Calculated properties

Mg6S8Zr (Fm-3m) was studied in PET-OMAD-S+D3(BJ) (machine-learned potential), where its V/N equals 17.8 Å³/atom.

Within MACE-MPA-0 (machine-learned potential), Sc6CuAuIn4 (I4/mmm) (+3% biaxial strain in the (001) plane) is found to have a minimum optical phonon frequency ω_min at the Γ point (imaginary modes negative) of -37.61 cm⁻¹.

Within PET-MAD-S 1.6+D3(BJ) (machine-learned potential), In3GaN2As2 (Cm) (+1% biaxial strain in the (010) plane, other dimensions held) is found to have a minimum optical phonon frequency ω_min at the Γ point (imaginary modes negative) of 55.66 cm⁻¹.

Within PET-OMat-S (machine-learned potential), PtSi4TiZr2 (Pm) (remark: without LO-TO splitting) is found to have an ω_max(Γ) of 416 cm⁻¹.

TlGeSbI6 (P312) was studied in HSE06, where its V/N equals 44.5 Å³/atom.

Within r²SCAN, CaO8P2Sn (C2/m) is found to have a formation energy per atom of -2.55 eV/atom.

Within vdW-DF2, HfO8SrV2 (C2/m) (+1.5% uniaxial strain along [001]) is found to have a calculated bandgap energy of 2.78 eV.

Within LDA, BrF2Rb (P63/mmc) (+1% biaxial strain in the (0001) plane) (remark: without LO-TO splitting) is found to have an ω_max(Γ) of 527 cm⁻¹.

Within GAM, body-centered tetragonal indium is found to have a near-Fermi-level density of states (DOS, window half-width ≈ 0.4 eV) of 0.482 states/eV per atom.

Within DD-PBE0, AlB3N4 (Pm) is found to have a calculated bandgap energy of 4.41 eV.

TaNbMo (Imma) was studied in SevenNet-0 (machine-learned potential), where its Voigt–Reuss–Hill shear modulus equals 36.38 GPa, its Hill-averaged Young's modulus equals 102.8 GPa, its ν (Hill average) equals 0.414, its speed of sound (longitudinal, polycrystalline) equals 4.690 km s⁻¹, its aggregate shear-wave velocity V_S equals 1.800 km s⁻¹ and its θ_D^el equals 230.9 K.

Within r²SCAN, CrCu3Se2Te2 (Cmm2) is found to have a calculated bandgap energy of 0.00 eV.